First-principles data

formula  space group  method  result
Ba5Sr  Cm  DFT (r2SCAN)  V_zz at the Sr nucleus 1.67 ×10²¹ V/m²; asymmetry parameter of the electric field gradient at Sr 0.35; absolute value of eQV_zz/h at the strontium nucleus 12.3 MHz; highest zero-field quadrupole resonance frequency of the Sr nuclei 2.03 MHz
Ca2Mg7  No. 166  DFT (r2SCAN)  interband contribution to ε_2 at 3 eV 4.7; interband contribution to ε_2 at 5 eV 1.6
Ni3CuBe2  No. 123  DFT (r2SCAN)  formation energy -0.30 eV per atom
YAuIn2  No. 139  DFT (r2SCAN)  formation energy -0.64 eV per atom
YFeSi2  No. 11  DFT (r2SCAN)  V_zz at the Y nucleus 2.37 ×10²¹ V/m²; asymmetry parameter of the electric field gradient at Y 0.42; V_zz at the Fe nucleus 3.31 ×10²¹ V/m²; asymmetry parameter of the electric field gradient at Fe 0.80
GdLuV2O8  No. 119  DFT (r2SCAN)  basal-plane hole effective mass 4.5 m_e; m_h* along c 8.0 m_e
indium (In)  No. 142  DFT (r2SCAN)  first-neighbor distance r(In–In) 3.04 angstrom
MnSn3(PO4)4  No. 6  r2SCAN+U shifted to the HSE06 gap  theoretical onset energy in excess of the band gap E_g 0.82 eV; direct optical absorption onset E_onset at 10 μm⁻¹ 3.21 eV; α_direct at λ = 589 nm 0.00 per μm; theoretical maximum power conversion efficiency of a 0.5 μm thick solar cell from direct absorption 3.3 %
Sc3Mn2Co7  No. 166  DFT (r2SCAN)  logarithmic derivative of the magnetic moment with respect to volume 0.77; bulk modulus 138 GPa
C3H9AlCl2OSi  No. 14  r2SCAN+rVV10  VB1–VB2 splitting 0.00 eV
Ca2ScSbO6  No. 12  hybrid DFT (HSE06)  theoretical electronic band gap 5.53 eV
YMgPt2Si2  No. 164  DFT (r2SCAN)  compression modulus 134 GPa
Ba2VN3  No. 64  DFT (r2SCAN)  atomic volume 18.4 Å³/atom
Bi2CoPtO8  No. 65  r2SCAN+U  plasma frequency ω_p 0.46 eV; root-mean-square Fermi velocity 1.65 ×10⁵ m/s; electrical resistivity times electron MFP 493 ×10⁻¹⁶ Ω m²; plasma frequency along the direction where it is lowest 0.43 eV; maximum plasma frequency 0.50 eV; figure of merit ρλ along the optimal transport axis 418 ×10⁻¹⁶ Ω m²
NaBi2OsO6  No. 146  DFT (r2SCAN)  energy offset ΔE to the next same-spin valence band 0.15 eV
Mg2Ag3Au3  No. 71  DFT (r2SCAN)  L* (CIELAB colour) 93; CIELAB red-green coordinate a* -3; CIELAB b* 14; metric chroma C*_ab 14